Calculated properties

The (100) surface of Pt$_{2}$Si (diplatinum silicide) (I4/mmm, No. 139) (9.8 Å film) was studied in MACE-MPA-0 (machine-learned potential) (remark: doubtful), where its surface energy equals 1.4 J/m².
Within PET-OMat-S (machine-learned potential), the (10$\bar{1}$0) surface of Mg$_{2}$SnS$_{3}$ (P$\bar{3}$m1, No. 164) (13.1 Å film) is found to have a surface energy of 0.6 J/m².
The (10$\bar{1}$0) surface of wurtzite aluminium phosphide (16.7 Å film) was studied in PBE+D3 (remark: doubtful: it includes the strain energy of another functional's geometry), where its surface energy equals 1.0 J/m².
Within PET-OMat-S (machine-learned potential), the (100) surface of ZrMoTe$_{8}$ (P422, No. 89) (19.7 Å film) is found to have a surface energy of 0.1 J/m².
Within EAM (force field), the (110) surface of B2 W$_{0.5}$Mo$_{0.5}$ (Pm$\bar{3}$m, No. 221) (4.4 Å film) is found to have a surface energy of 2.4 J/m².
The (100) surface of ordered CdSe$_{0.4}$Te$_{0.6}$ (I$\bar{4}$m2, No. 119) (6.7 Å film) was studied in PET-OMAD-S (machine-learned potential), where its surface energy equals 0.3 J/m².
Within MACE-MPA-0 (machine-learned potential), the (11$\bar{2}$0) surface of Ru$_{2}$Ni (P$\bar{3}$m1, No. 164) (3.9 Å film) is found to have a surface energy of 2.5 J/m².
Within PET-OMat-S (machine-learned potential), the (110) surface of FePtNi$_{2}$ (Pmmm, No. 47) (8.4 Å film) is found to have a surface energy of 1.8 J/m².